Simulation summary

## LuYCo6B4 (space group P6/mmm)
r2SCAN results
heat of formation: -0.42 eV/atom

## trigonal K₂Zr(PO₄)₂ (space group P3̄, trigonal)
r2SCAN results
heat of formation: -2.82 eV/atom

## tetragonal Co₂CrF₆ (space group P4₂/mnm, tetragonal)
PBE+U results
heat of formation: -2.49 eV/atom

## trigonal LiInF₄ (space group P3, trigonal)
r2SCAN results
heat of formation: -2.91 eV/atom